Simulation summary

Within HSE06+SOC, molybdenum sulfide selenide [P-3m1] is found to have a 600 K thermoelectric power (TEP) without doping of -232 μV K⁻¹ and a 900 K thermoelectric power (TEP) without doping of -155 μV K⁻¹.
Within HSE06+SOC, AsInSe3 [Cmc21] is found to have a 600 K thermoelectric power (TEP) without doping of -392 μV K⁻¹ and a 900 K thermoelectric power (TEP) without doping of -272 μV K⁻¹.